According to r2SCAN+rVV10 on r2SCAN geometries, one extra Sn atom in 7% F fluorosilicate glass (SiOF) (defect charge +1, ensemble average over cells) (remark: not checked against measurements; the glass is a bond-switching model; a lower path may be missing) has an energy barrier to migrate 10 Å from the most stable site of 1.02 eV.
According to r2SCAN, a single La impurity in phosphosilicate glass at 1 P : 8 Si (defect charge +1, ensemble average over cells) (remark: not checked against measurements; the glass is a bond-switching model; a lower path may be missing; a saddle is unconfirmed) has an energy barrier to migrate 10 Å from the most stable site of 2.83 eV.
At the PBEsol on r2SCAN geometries level, a single interstitial Mg atom in a-Si3N4 (defect charge 0, ensemble average over cells) (remark: not checked against measurements; a learned potential made the glass; the guest binds to a flaw of the glass in some cells) shows an energy barrier to migrate 10 Å from the most stable site of 3.50 eV.
At the PBEsol on r2SCAN geometries level, a single interstitial Li atom in a-ZrO2 (defect charge +1, ensemble average over cells) (remark: not checked against measurements; a learned potential made the glass) shows an energy barrier to migrate 10 Å from the most stable site of 2.10 eV.
At the DD-PBE0 on r2SCAN geometries level, a single interstitial Al atom in a-MgSiO3 (defect charge +3, ensemble average over cells) (remark: not checked against measurements; a learned potential made the glass; a lower path may be missing) shows an energy barrier to migrate 10 Å from the most stable site of 4.23 eV.
At the r2SCAN level, an interstitial Rb atom in organosilicate glass (SiCOH) with 25% CH2 bridges (defect charge +1, ensemble average over cells) (remark: not checked against measurements; the glass is a bond-switching model) shows an energy barrier to migrate 10 Å from the most stable site of 1.32 eV.
At the HSE06 on r2SCAN geometries level, an interstitial Li atom in organosilicate glass (SiCOH) with 25% CH2 bridges (defect charge +1, ensemble average over cells) (remark: not checked against measurements; the glass is a bond-switching model) shows an energy barrier to migrate 10 Å from the most stable site of 0.68 eV.
According to r2SCAN, a single interstitial Rh atom in a-Al2O3 (defect charge 0, ensemble average over cells) (remark: not checked against measurements; a learned potential made the glass) has an energy barrier to migrate 10 Å from the most stable site of 2.56 eV.
At the r2SCAN+rVV10 on r2SCAN geometries level, an extra Ru atom in amorphous Ta3N5 (charge +2, mean over cells) (remark: not checked against measurements; a learned potential made the glass) shows an energy barrier to migrate 10 Å from the most stable site of 3.15 eV.
At the r2SCAN+rVV10 on r2SCAN geometries level, an extra Ga atom in organosilicate glass (SiCOH) with one methyl group to each Si (charge +1, mean over cells) (remark: not checked against measurements; the glass is a bond-switching model) shows an energy barrier to migrate 10 Å from the most stable site of 0.84 eV.
According to HSE06 on r2SCAN geometries, an interstitial Ru atom in organosilicate glass (SiCOH) with 25% CH2 bridges (defect charge 0, ensemble average over cells) (remark: not checked against measurements; the glass is a bond-switching model) has an energy barrier to migrate 10 Å from the most stable site of 1.77 eV.
At the r2SCAN+rVV10 on r2SCAN geometries level, an extra Li atom in amorphous SiO2 (charge +1, mean over cells) (remark: the same calculation in r2SCAN missed its lab check; a learned potential made the glass) shows an energy barrier to migrate 10 Å from the most stable site of 0.58 eV.
At the PBEsol on r2SCAN geometries level, a single Li impurity atom in glassy SiOₓ with x = 1.75 (defect charge +1, ensemble average over cells) (remark: not checked against measurements; the glass is a bond-switching model) shows an energy barrier to migrate 10 Å from the most stable site of 0.67 eV.
According to r2SCAN, an interstitial Al atom in organosilicate glass (SiCOH) with 25% CH2 bridges (defect charge +1, ensemble average over cells) (remark: not checked against measurements; the glass is a bond-switching model; an electronic state is unsure) has an energy barrier to migrate 10 Å from the most stable site of 3.36 eV.
At the r2SCAN level, Ru interstitial in hydrogenated amorphous silicon carbonitride (a-SiCN:H, 21 at.% H) (defect charge 0, ensemble average over cells) (remark: not checked against measurements; the glass is a bond-switching model; an electronic state is unsure; the guest binds to a flaw of the glass in some cells; a lower path may be missing) shows an energy barrier to migrate 10 Å from the most stable site of 5.62 eV.
At the DD-PBE0 on r2SCAN geometries level, Li dissolved interstitially in amorphous silicon nitride SiN:H with 20% H (defect charge 0, ensemble average over cells) (remark: not checked against measurements; the glass is a bond-switching model; charge or spin leaves the guest in some cells; the guest binds to a flaw of the glass in some cells) shows an energy barrier to migrate 10 Å from the most stable site of 1.17 eV.